Compound & Space group & Case & Method & Remark & Result \\
\hline
thermal ALD of Pt on Pt(111) from Pt(CH3)3Cp, then chd & - & doses: 10 Pa for 2 s then 100 Pa for 10 s, with 5 s purges, chd: 1,3-cyclohexadiene & a mean-field microkinetic model on rev-vdW-DF2 (worse than guessing on published processes) & this model missed its lab check; the precursor already loosens a ligand as it lands; the model has no sink for the precursor's carbon, so any that stays limits growth; no growth of Pt, with solid C favoured; that may be false, as this functional puts deposition too far uphill; not yet steady & net Pt gain per ALD cycle at a substrate temperature of 200 °C 0.071 atoms/nm²; net Pt gain per ALD cycle at a substrate temperature of 300 °C 0.029 atoms/nm² \\
hexagonal La2O3 & P-3m1 & Al on La's site next to Hf on La's site, in its lowest form at each charge & HSE & not checked against measurements & lowest eigenvalue of the elastic dipole tensor in charge state -1, with the Fermi level at the VBM (positive for lattice expansion) -12.7 eV; intermediate principal double-force moment of the defect (elastic dipole, positive = expansive), charge -1, Fermi level at the top of the valence band -6.5 eV; maximum eigenvalue of the elastic dipole tensor P$_{ij}$ for q = -1 and E$_{F}$ = E$_{VBM}$ (positive = expansive) 0.6 eV \\
In-Ga-O in the amorphous phase (In:Ga at. ratio 3:1) & - & O atom (neighbours In at 2.17 Å (which has 5 O), In at 2.27 Å (5 O), In at 2.28 Å (6 O), In at 2.39 Å (5 O); 2.44 Å from the defect) at interstitial H (charge -1; as H on metal; nearest metals In at 1.8 Å, In at 2.1 Å, In at 2.8 Å, In at 2.9 Å and In at 3.5 Å) & r2SCAN ΔSCF & not checked against measurements; a learned potential made the glass; usually not the lowest form at this charge; without the cell's charged background, about 0.2 eV higher per unit of positive charge & O 1s core-level binding energy shift relative to the O average in the defect-free film -0.34 eV \\
amorphous In-Ga-Zn-O (In:Ga:Zn = 1:3:2) & - & O atom (bonded to 1 In, 1 Ga and 1 Zn; 3.45 Å from the defect) at an O vacancy holding one H (charge +1; as H on metal; the missing O was bonded to 2 In and 1 Ga; nearest metals In at 1.9 Å, In at 2.1 Å, Ga at 2.8 Å, Zn at 3.3 Å and Ga at 3.4 Å) & LAK on r2SCAN geometries & such values missed their lab check; a learned potential made the glass & ¹⁷O C_Q 3.89 MHz \\
amorphous In-Ga oxide (In:Ga = 1:1) & - & O atom (bonded to 3 In at 2.01 to 2.10 Å), defect-free, quenched sample 6 & HSE06 on r2SCAN geometries & such values missed their lab check; a learned potential made the glass & ¹⁷O C_Q 5.69 MHz \\
gaseous GaF(OH)2 & - & name: fluorodihydroxogallium & G0W0@ωB97X-D3(BJ)//ωB97X-D3(BJ) & not checked against measurements & BE of occupied level 8 (levels counted from the highest, degeneracies grouped) 18.3 eV; BE of occupied level 9 (levels counted from the highest, degeneracies grouped) 27.6 eV; BE of occupied level 10 (levels counted from the highest, degeneracies grouped) 28.0 eV; BE of occupied level 11 (levels counted from the highest, degeneracies grouped) 31.5 eV; BE of occupied level 12 (levels counted from the highest, degeneracies grouped) 35.8 eV \\
(101) surface of α-cristobalite SiO$_{2}$ bearing 2.4 trimethylsiloxy and 2.4 OH groups per square nanometer & - & surface C atom (bonded to 3 H, and to Si of the adsorbate; 1.1 Å below the adsorbate-free surface's top heavy atom) beside reacted SiCl2 (turned into CH3Cl2Si (with CH3 from the slab, on Si)), surface coverage 0.61 nm⁻² & HSE06 ΔSCF on r2SCAN+rVV10 geometries & its lab check passed, but had no case like this; one of several forms of this termination; other products may be lower & C 1s binding energy (referenced to the vacuum level of the adsorbate-free surface, calibrated to one measured line) 289.00 eV \\
monolayer SnS in the SnS-type structure & - & in a form that is relaxed from a start with the two planes slid opposite ways, and the metals close together between the chalcogens, on the polar form's lattice & DFT-LDA & not checked against measurements & relative energy E$_{rel}$ with the polar configuration as reference 473.80 meV per 4-atom cell \\
Ir(111) covered by a quarter monolayer of fcc-hollow O in a (2×2) structure & - & band of the Ru-O stretch of O bonded to two Ir and Ru (one mode per cell) at the reacting site after the step RuCp2 → Ru(C5H5)* + C5H5*, 1.0 nm² supercell & GGA-PBEsol & not checked against measurements; the product may have lower forms & absolute IR intensity A per cell (E-field perpendicular to the surface) 0.2 km/mol \\
CH$_{3}$OH* → CH$_{3}$* + OH* on Rh(111) precovered with 11.9 F atoms/nm² & - & 1.01 nm² surface supercell & optB88-vdW//rev-vdW-DF2 & the same calculation in rev-vdW-DF2 missed its lab check on clean surfaces' barriers & activation energy (E$_{a}$) relative to the adsorbed reactant state 2.93 eV; reverse activation energy relative to the separately adsorbed products 1.71 eV; E$_{TS}$ − E(gas-phase reactant) 1.43 eV; ΔE$_{TS}$ relative to the clean surface (gas-phase reference for both) 0.30 eV \\
Li/Ta co-substituted wurtzite GaN with cation-site fractions of 12.5% Li and 12.5% Ta & - & zero external stress, single Ga$_{36}$Li$_{6}$Ta$_{6}$N$_{48}$ SQS cell, lowest-lying free (unconstrained) switching path found, 48-f.u. cell & DFT-LDA & not checked against measurements & polarization switching barrier 66.3 meV per formula unit \\
NTi$_{2}$ & P4$_{2}$/mnm & $\mathrm{Ar_{i}}$ migration, fast axis [001], p(Ar) = 1 bar, dilute-limit approximation, compound formation neglected & r2SCAN + harmonic transition-state theory & not checked against measurements; one saddle of the network is mostly a move of host atoms, with an assumed prefactor; in at least one functional the barrier is too small to resolve; rough, as the barrier is comparable to kT & base-10 logarithm of the permeability in atoms per meter per second at 100 °C -94.9; base-10 logarithm of the permeability in atoms per meter per second at 400 °C -46.0; base-10 logarithm of the permeability in atoms per meter per second at 800 °C -23.3 \\
zinc-blende SZn & - & $\mathrm{Ag_{Zn}}$-$\mathrm{Va_{Zn}}$, ground-state configuration in each charge state & DD-r2SCAN & not checked against measurements & relaxation volume in charge state -1 with the Fermi level at the valence band maximum 1.9 Å³; Ω$_{rel}$ for q = -1 with E$_{F}$ at the conduction-band minimum -8.0 Å³; minimum dE_f/dε over defect orientations for biaxial tensile strain in the (001) plane, q = -1, E$_{F}$ at the VBM -44 meV/%; max. slope of formation energy vs. (001) biaxial tensile strain across orientational variants of the defect, q = -1, E$_{F}$ = VBM 65 meV/%; strain sensitivity of the defect formation energy under [110] uniaxial tensile stress, signed minimum over orientations (q = -1, Fermi level at VBM) -35 meV/%; upper limit over orientations of the formation energy vs. tensile strain slope, uniaxial stress along [110], charge -1, Fermi energy at the valence band edge 78 meV/% \\
adatom of Zr on free-standing monolayer ZrNCl (β) & - & - & HSE & a shallow level, mostly set by the cell's size; depends on the cell's size; the same atoms are lower as another defect; such values missed their lab check & charge-state transition level (+1/0) referenced to the VBM 2.51 eV; charge-state transition level (+1/0) under the CBM 0.38 eV; ε(+1/0) vs. vacuum -4.92 eV \\
Ga-Zn-O in the amorphous phase (Ga:Zn at. ratio 1:2) & - & O atom (bonded to 4 Zn; to 5 Zn without the defect; 2.86 Å from the defect) at an O vacancy holding one H (charge +1; as H on metal; the missing O was bonded to 1 Ga and 3 Zn; nearest metals Ga at 1.9 Å, Zn at 2.0 Å, Zn at 2.5 Å, Zn at 2.6 Å and Zn at 3.5 Å) & r²SCAN & such values missed their lab check; a learned potential made the glass & ¹⁷O C_Q 2.46 MHz; EFG asymmetry parameter η 0.69 \\
bimolecular gas-phase exchange ZrHF$_{3}$ + BH$_{3}$ → ZrH$_{2}$F$_{2}$ + BH$_{2}$F & - & - & collision-limit rate theory on ωB97M-V//ωB97X-D3(BJ) & not checked against measurements; no saddle was found, and the real rate may be far lower; the pair may be trapped as a complex & upper bound on log₁₀(k$_{∞}$/k$_{coll}$) at 100 °C -10.7; upper bound on log₁₀(k$_{∞}$/k$_{coll}$) at 200 °C -8.3; upper bound on log₁₀(k$_{∞}$/k$_{coll}$) at 300 °C -6.8; upper bound on log₁₀(k$_{∞}$/k$_{coll}$) at 400 °C -5.7 \\